Simulation summary

optB88-vdW//rev-vdW-DF2 run on OH/η2-CuAl(001) (Al/Cu-terminated, b < c < a setting), 1.23 nm² of surface per periodic cell (remark: not checked against measurements; the surface itself rearranges; may be far too high, as forms that rebuild the surface were set aside) finished: mean reaction energy per adsorbate for forming the adlayer from H2O(g) and H2(g), at 10.6 nm⁻² = -1.47 eV
RPBE//rev-vdW-DF2 run on Cl adatom overlayer on Rh(100), 1.16 nm² of surface per periodic cell finished: mean reaction energy per adsorbate for forming the adlayer from Cl2(g), at 10.3 nm⁻² = -1.18 eV, mean reaction energy per adsorbate for forming the adlayer from Cl2(g), at 13.8 nm⁻² = -0.44 eV